DFT results

amorphous InGaZnO4 with a low mass density of 4.75 g cm⁻³, O atom (bonded to 1 In and 2 Ga; 2.80 Å from the defect) at an O vacancy holding one H (charge +1; as H on metal; the missing O was bonded to 1 In, 1 Ga and 1 Zn; nearest metals Zn at 1.8 Å, Ga at 2.2 Å, In at 2.2 Å, Ga at 3.2 Å and Zn at 3.7 Å); DFT-r2SCAN (remark: such values missed their lab check; a learned potential made the glass); oxygen-17 quadrupolar coupling C_Q 5.18 MHz; ηQ 0.81